{"compound": "GeBi2Te4", "system": "atomically thin sheet, biaxial strain ε∥ = +1%", "method": "DFT-PBE", "ionization energy [eV]": 4.38}
{"compound": "CdHgS2", "space_group": "P3m1", "system": "(11-20) surface, 8.3 Å film", "method": "vdW-DF-cx", "ionization energy [eV]": 5.97}
{"compound": "orthorhombic GeSnSTe", "space_group": "Amm2", "system": "atomically thin sheet, 1 monolayer", "method": "DFT-HSE06", "remark": "doubtful", "ionization energy [eV]": 4.51}
{"compound": "monoclinic Al5InP6", "space_group": "Cm", "system": "(010) surface plane, thickness t = 5.9 Å", "method": "DFT-HSE06", "ionization energy [eV]": 6.13}
{"compound": "tetragonal SrPbHf2O6", "space_group": "I-42m", "system": "(100) surface plane, thickness t = 5.7 Å", "method": "DFT-PBEsol", "ionization energy [eV]": 5.09}
{"compound": "monoclinic Na2ZnHfO4", "space_group": "C2/m", "system": "(010) surface plane, thickness t = 7.8 Å", "method": "HSE06@PBE", "ionization energy [eV]": 5.44}
{"compound": "GaAl2AsSb2", "space_group": "P3m1", "system": "(11-20) surface, 4.3 Å film", "method": "LAK", "ionization energy [eV]": 5.35}
{"compound": "thallium indium disulfide-II", "system": "(11-20) surface plane, thickness t = 7.7 Å", "method": "DFT-PBEsol", "ionization energy [eV]": 5.51}
{"compound": "monoclinic WTeSe", "space_group": "C2/m", "system": "atomically thin sheet, 2 layers thick", "method": "HSE06@PBE", "ionization energy [eV]": 4.84}
{"compound": "ZrSiO4", "space_group": "I41/amd", "system": "(110) surface, 7.0 Å film", "method": "DFT-PBEsol", "ionization energy [eV]": 7.81}
{"compound": "Cd4HgS5", "space_group": "R3m", "system": "(11-20) surface, 8.4 Å film", "method": "DFT (LDA)", "ionization energy [eV]": 6.04}
{"compound": "GaAlSb2", "space_group": "R3m", "system": "(11-20) surface, 8.8 Å film", "method": "DFT-r2SCAN", "ionization energy [eV]": 4.94}
{"compound": "B1 cesium fluoride", "system": "(110) surface plane, thickness t = 12.8 Å", "method": "RPBE", "ionization energy [eV]": 5.00}
{"compound": "orthorhombic Mg3Cd2O5", "space_group": "Immm", "system": "(010) surface plane, thickness t = 8.9 Å", "method": "r2SCAN+D3(BJ)-ATM", "ionization energy [eV]": 5.21}
{"compound": "delafossite LaCuO2", "space_group": "R-3m", "system": "(11-20) surface plane, thickness t = 5.7 Å", "method": "DFT-PBE", "ionization energy [eV]": 3.25}
{"compound": "rhombohedral CdHgSTe", "space_group": "R3m", "system": "(11-20) surface plane, thickness t = 6.6 Å", "method": "PBE+D3", "ionization energy [eV]": 5.36}